Computed values

## atomic N adsorbed on Si-terminated hexagonal MoSi2(10-11)
RPBE//rev-vdW-DF2 results
remark: the same calculation in rev-vdW-DF2 missed its lab check
energy of formation from NH3(g) and H2(g): 0.72 eV